## InAl3As4 [P-43m], Be on Al's site, an ordered alloy
r²SCAN results
Be–As nearest-neighbour bond length for charge -1: 2.32 Å
displacement of Be from the lattice site in charge state -1: 0.00 Å